* Ni2PtSe4 [#2]: DFT (r2SCAN) colour CIELAB (L*) 77, colour CIELAB (a*) -1, colour CIELAB (b*) 5, colour CIELAB (C*) 5
* YMg4Al2 [#65]: DFT (r2SCAN) formation energy -0.14 eV per atom